DFT results

## GeScBiTe4 [I-4m2]
B1WC results
remark: doubtful: it includes the strain energy of another functional's geometry
enthalpy of mixing ΔH_mix from the I-4m2 end members GeSc2Te4 and GeBi2Te4: 18.42 meV atom⁻¹